DFT results

Mn at the coincidence interface of Ru(0001) with Ti(0001), one solute atom per 1.01 nm², matched at 16:13 surface cells, rotated by 13.9°, Ti strained by 2.2% and 2.2% | RPBE (remark: the same calculation in r2SCAN missed its lab check; an idealized interface, with no sites tried inside the Ti; the conductor would break within itself first) | change in Griffith work of interfacial separation per solute atom (Rice-Wang, negative if embrittling), solute on the titanium fracture surface: 0.57 eV